At the HSE06 level, an In vacancy near the interface of Al2O3 on As-terminated In0.5Ga0.5As(001) (5.4 Å into the In0.5Ga0.5As from interface 2, the lower As-terminated (001) face of In0.5Ga0.5As against Al2O3, at a site bonded to 4 As) (remark: one site in one model; this method missed its lab check) shows an isotropic HFCC (75As) of the atom with the largest spin population, charge state 0 of 429.9 MHz.